DFT results

Q: What does LAK on r²SCAN geometries give for InAs (F-43m) with a substitutional selenium concentration of 1.1×10²¹ cm⁻³ (6.25% of the arsenic sublattice) (ordered neutral dopants, r2SCAN+rVV10 lattice parameters of the pristine host, spin-orbit coupling neglected) (remark: not checked against measurements)?
A: The free-electron-to-donor ratio n/ND is 1.

Task: estimate the LAK on r²SCAN geometries result for 3C-SiC (F-43m) with P on 6.25% of the C sites (3.0×10²¹ cm⁻³) (periodic array of neutral dopants, at the undoped r2SCAN lattice, no spin-orbit coupling) (remark: not checked against measurements).
Answer: free-electron-to-donor ratio n/ND 1

Task: estimate the r²SCAN result for Ti-doped In2O3 (Ia-3, 9.5×10²⁰ cm⁻³, 3.12% of In sites substituted) (neutral dopant in a periodic supercell, site coordinated by 6 O, undoped r2SCAN lattice parameters, site symmetry 2, without SOC) (remark: not checked against measurements; another form is close in energy, and other methods may prefer it).
Answer: free-electron-to-donor ratio n/ND 1

Q: What does r²SCAN give for In2O3 (Ia-3) with W on 6.25% of the In sites (1.9×10²¹ cm⁻³) (periodic array of neutral dopants, site beside 6 O, at the undoped r2SCAN lattice, site symmetry 2, no spin-orbit coupling) (remark: not checked against measurements; another form is close in energy, and other methods may prefer it; one dopant per cell can't show mixed charge states)?
A: The free-electron-to-donor ratio n/ND is 1.

Task: estimate the r²SCAN result for Si3Ge (P-4m2) doped with bismuth to 2.5×10²⁰ cm⁻³ (2.08% of the germanium sites) (ordered alloy phase, periodic dopants in the neutral charge state, undoped r2SCAN lattice vectors, spin-orbit effects omitted) (remark: not checked against measurements).
Answer: free-electron-to-donor ratio n/ND 1

Q: What does LAK on r²SCAN geometries give for SnO2 (P42/mnm) with W on 4.17% of the Sn sites (1.1×10²¹ cm⁻³) (periodic array of neutral dopants, at the undoped r2SCAN lattice, no spin-orbit coupling) (remark: not checked against measurements; one dopant per cell can't show mixed charge states; dopant states pin the Fermi level, so the carrier count is an estimate)?
A: The free-electron-to-donor ratio n/ND is 0.55.

Q: What does TASK on r²SCAN geometries give for hafnium-doped R3m InGaZnO4 with a dopant concentration of 1.4×10²¹ cm⁻³ (11.1% of the zinc sites) (Ga and Zn ordered into separate layers, periodic impurities in the neutral charge state, lattice vectors from r2SCAN before doping, SOC off) (remark: not checked against measurements)?
A: The free-electron-to-donor ratio n/ND is 2.

Task: estimate the LAK on r²SCAN geometries result for SnO2 (P42/mnm) with Ta on 3.12% of the Sn sites (8.6×10²⁰ cm⁻³) (periodic array of neutral dopants, at the undoped r2SCAN lattice, no spin-orbit coupling) (remark: not checked against measurements).
Answer: free-electron-to-donor ratio n/ND 1